formula & symmetry & case & theory & remark & result \\
\hline
iridium & Fm$\bar{3}$m, cubic & crystal surface cut parallel to the (3 $\bar{1}$ 1) plane, unreconstructed, vicinal to (100) & LDA on rescaled PBEsol geometries & not checked against measurements & surface formation energy 3.48 J/m² \\
bare, distorted (100) surface of cubic TaN & - & Si atom (in H4NSi2; bonded to 3 H and N) of reacted trisilylamine (split into SiH2 (on N and Ta), 3 × H (on Ta) and H4NSi2 (on N and Ta)), coverage 0.65 per nm² & PBEsol ΔSCF on r²SCAN+rVV10 geometries & its lab check passed, but had no case like this; the thin slab distorts; the surface is metastable, as it has a lower form; the slab is probably too thin, so it may be 0.4 eV off; other products may be lower & Si 2p3/2 binding energy (referenced to the Fermi level, calibrated to one measured line) 101.28 eV \\
the reaction Mo((CH3)3CN)2(N(CH3)2)2(g) + 4 SiH2I2(g) → MoSi2(s) + 2 CH3C(CH2)CH3(g) + 2 SiI4(g) + 2 CH3NCH2(g) + 6 H2(g) + N2(g) & - & - & ωB97M-V with measured sublimation enthalpies and rev-vdW-DF2's formation energy of the solid & this method missed its lab check & Δ$_{r}$H(298 K) 0.07 eV \\
(010)-oriented monoclinic HfO$_{2}$ between (110)-oriented tungsten electrodes with an additional 5.6 oxygen atoms per square nanometre & - & added N atom (bonded to 2 W at 2.03 to 2.14 Å and 2 Hf at 2.13 to 2.15 Å; 1.7 Å into the monoclinic HfO2(010) from the electrode's outer plane) at N on O's site (1.7 Å into the monoclinic HfO2(010) from the electrode's outer plane) in a stack & r²SCAN & one small model of the interface & Bader atomic charge Q$_{B}$(N) in the electronic ground state -1.60 e; on-site electron population difference, core-hole state minus ground state, in bands within ~1 eV of E$_{F}$ -0.01 \\
hydroxylated anatase TiO2(001), with 4.7 terminal OH per nm² & - & surface O atom (bonded to Mo of the adsorbate; 3.0 Å above the adsorbate-free surface's top heavy atom) beside reacted MoF6 (split into F5MoO (with O from the slab, on Ti) and F (on Ti)), coverage 0.78 per nm² & r²SCAN+rVV10 & the real surface's full reconstruction is left out; other products may be lower & bond length between surface O and adsorbate Mo 1.65 angstrom \\
interstitial O in amorphous In-Ga-Zn oxide (In:Ga:Zn = 3:2:1) & - & at a site where it rests at charge 0 as a peroxide ion, with O bonded to Ga at 1.94 Å, Ga at 2.00 Å, and O bonded to Zn at 1.97 Å, Zn at 2.35 Å & r²SCAN & a learned potential made the glass; not checked against measurements, and a related check on crystals missed; a single hole may be bound too weakly; one site in one model & (0/−1) thermodynamic transition level below the conduction band edge 0.75 eV; (−1/−2) thermodynamic transition level below the conduction band edge 0.72 eV; (0/−1) thermodynamic transition level above the valence band edge 0.66 eV; (−1/−2) thermodynamic transition level above the valence band edge 0.70 eV \\
silanol-terminated SiO$_{2}$(101) in the α-cristobalite structure, α$_{OH}$ = 4.9 OH/nm² (single silanols only) & - & reaction O-H* + HfCp2Me2 → O-Hf(C5H5)2Me* + CH4 (first ligand exchange), 1.63 nm² cell & transition-state theory on HSE06-D3(BJ)//r²SCAN+rVV10 & r2SCAN+rVV10 missed its lab check on barriers & log10 of the rate constant in s⁻¹ from the adsorbed state at 100 °C 7.3; log10 of the rate constant in s⁻¹ from the adsorbed state at 200 °C 8.3; log10 of the rate constant in s⁻¹ from the adsorbed state at 300 °C 8.9; log10 of the rate constant in s⁻¹ from the adsorbed state at 400 °C 9.3 \\
bixbyite indium oxide & - & pair made of nitrogen substituting for oxygen and an interstitial fluorine atom, charge -1, spin 1/2, about C1 symmetry, nucleus: F with 4 In at 2.22 to 2.41 Å and 4 O at 2.44 to 2.53 Å, part of the defect, 4.14 Å from the atom with the most spin & r²SCAN on HSE06 geometries & a lower, rearranged state exists; in a test radical the isotropic part was over 25% off the all-electron value & isotropic ¹⁹F hyperfine coupling constant -5.24 MHz; ¹⁹F axial hyperfine parameter (A∥ − a$_{iso}$)/2 0.55 MHz \\
a-InGaZnO$_{4}$ at a low density of 5.53 g/cm³ & - & In atom (bonded to 5 O at 2.06 to 2.25 Å), defect-free, quenched sample 1 & r²SCAN with semicore states & such values missed their lab check, which had only other elements; a learned potential made the glass & C_Q(¹¹⁵In) 297 MHz \\
titanium aluminide & P4/mmm, tetragonal & random distribution of titanium vacancies, 11.8 per 100 lattice sites, or 24% of the Ti sites & PBEsol & the lattice partly rebuilt itself on relaxing; a cell changed shape, which a film might not allow; not fully relaxed & d$_{min}$(Ti–Ti) 2.54 angstrom; smallest separation between any titanium atom and its nearest aluminum neighbour 2.48 angstrom; d$_{min}$(Al–Al) 2.62 angstrom \\
the gas-phase reaction Hf(NMe2)3(OiPr) → Hf(NMe2)3 + OiPr & - & - & a collision-limit estimate on ωB97M-V//PBE0-D3(BJ) & not checked against measurements & maximum possible log10 k∞ at 200 °C, k∞ in s⁻¹ -37.9; maximum possible log10 k∞ at 300 °C, k∞ in s⁻¹ -27.9; maximum possible log10 k∞ at 400 °C, k∞ in s⁻¹ -20.8 \\
BH$_{2}$OC(CH$_{3}$)(CHC(CH$_{3}$)(O))* → acac* + BH$_{2}$* on Rh(211) & - & acac: acetylacetonate & harmonic transition-state theory on optB88-vdW//rev-vdW-DF2 & the same calculation in rev-vdW-DF2 missed its lab check on barriers & 200 °C forward rate constant, log10(k/s⁻¹) 3.6; 300 °C forward rate constant, log10(k/s⁻¹) 5.3; 400 °C forward rate constant, log10(k/s⁻¹) 6.5; log10 of the reverse rate constant in s⁻¹ at 300 °C, per site at unit coverages 4.4; log10 of the reaction probability per gas-surface collision at 300 °C 0.0 \\
vacuum-separated Hf$_{0.5}$Zr$_{0.5}$O$_{2}$ (001) slab containing 6 cation planes and constructed from the non-centrosymmetric orthorhombic structure (space group Pca2_1) & - & polar axis c, Hf and Zr in alternate planes, with 1 HF taken up on each face per 26 Å² cell, faces named by its polarization as cut & LDA on r²SCAN+rVV10 geometries & not checked against measurements; the film left that phase as it relaxed, and what it became depends on the search & slab energy in excess of the bulk crystal and free HF at 0 K, divided by the total area of both surfaces 0.339 J/m²; E$_{rel}$ w.r.t. monoclinic P21/c bulk and HF(g) at 0 K 137.2 meV per cation \\
electron-induced loss of a singly charged bromine cation from gas-phase GeClBr$_{2}$ leaving neutral GeClBr and 2 free electrons & - & - & PBE0-D3(BJ)//ωB97X-D3(BJ) & not checked against measurements & reaction threshold energy from thermochemistry at 0 K 13.32 eV \\
the Σ3 (44-5)/(-2-27)[1-10] asymmetric tilt grain boundary in bcc W & - & - & r²SCAN & not checked against measurements & work of separation 6.67 J/m² \\
NiSi2 & Fm-3m & (111) surface, outer planes as cut: Ni/Si/Si/Ni at depths of 0.0/0.8/2.4/3.1 Å & RPBE//rev-vdW-DF2 & not checked against measurements & surface formation energy (at mid-range chemical potentials) 1.60 J/m² \\
P-4m2 Si$_{3}$Ge with 7.5×10²⁰ Bi atoms/cm³ occupying 6.25% of the Ge positions & - & ordered alloy, periodic array of neutral dopants, at the undoped r2SCAN lattice, no spin-orbit coupling & r²SCAN & not checked against measurements; the sampled k-points may miss some valleys & height of the Fermi level above the conduction band bottom 0.517 eV \\
bare m-HfO$_{2}$($\bar{1}$11) surface & - & C atom (bonded to 2 H, C and Ga; C-C 1.53 Å, C-Ga 1.98 Å) of intact adsorbed GaEt3, coverage 0.76 per nm² & HSE06 ΔSCF on r²SCAN+rVV10 geometries & its lab check passed, but had no case like this & E$_{B}$(C 1s) (adsorbate-free surface E$_{vac}$ = 0, calibrated to one experimental line) 288.34 eV \\
wurtzite AlN with Mg on 12.5% of the cation sites and Hf on 12.5% of the cation sites & - & stress-free, one quasi-random Al36Mg6Hf6N48 cell, uniform polarization reversal through the layered hexagonal structure & r²SCAN & the same calculation in r2SCAN+rVV10 missed its lab check; real films switch at far lower fields & E$_{c}$ (intrinsic, max. path slope, forward) 17.7 MV/cm; intrinsic switching field from the maximum slope of the energy path, backward 17.9 MV/cm \\
YGe$_{3}$ & Cmcm, orthorhombic & r2SCAN structure, axes c < a < b & r²SCAN + spin-orbit coupling + Boltzmann transport with a constant mean free path & the same calculation in r2SCAN missed its lab check; so anisotropic that a polycrystal's value can lie far from the mean & 295 K ordinary Hall coeff. (low field, B along a, − for electrons, + for holes) -2.63 ×10⁻¹⁰ m³/C; 295 K ordinary Hall coeff. (low field, B along b, − for electrons, + for holes) 3.20 ×10⁻¹⁰ m³/C; ordinary weak-field Hall coefficient at 295 K with the field along the c axis (negative for electron-like carriers) 0.483 ×10⁻¹⁰ m³/C; direction-averaged ordinary low-field Hall coefficient R$_{H}$ at 295 K (negative for electrons) 0.353 ×10⁻¹⁰ m³/C \\
single Zr adatom on freestanding graphene with a six-atom vacancy where one complete ring is removed & - & - & RPBE on r²SCAN+rVV10 geometries & the same calculation in r2SCAN+rVV10 missed its lab check & E$_{ads}$ at the most favorable site, referenced to the isolated atom, positive for binding 10.35 eV; relative energy of the deepest site (zero: adatom on pristine sheet) -8.96 eV \\
O-deficient site (V_O) with added H close to the a-HfO$_{2}$/a-InGaZn$_{4}$O$_{7}$ interface & - & 6.7 Å into the amorphous InGaZn4O7 from interface 1 & HISS & one site in one model; a lower structure may be missing; not checked against measurements & binding energy of H relative to a free H atom (positive if bound), Fermi level at the CBM of amorphous InGaZn$_{4}$O$_{7}$ 2.36 eV \\
IrAl & Pm$\bar{3}$m, cubic & randomly distributed O interstitials, 11.8 per 100 lattice sites & PBEsol & a cell changed shape, which a film might not allow; not fully relaxed & rms displacement u$_{rms}$ of atoms from their lattice sites 0.27 angstrom; largest principal strain against the perfect crystal at equal volume (in any cell, uncertain by up to 2 points) 3.7 %; average number of Al neighbors per interstitial atom 2; average number of Ir neighbors per interstitial atom 2 \\
reaction N2H4* → 2 NH2* on Mo(110) precovered with 1.1 PhEt per nm² & - & 1.75 nm² cell, PhEt: ethylbenzene & optB88-vdW//rev-vdW-DF2 & the same calculation in rev-vdW-DF2 missed its lab check on clean surfaces' barriers & activation barrier relative to the adsorbed reactant 0.25 eV; reverse activation energy relative to the separately adsorbed products 3.02 eV \\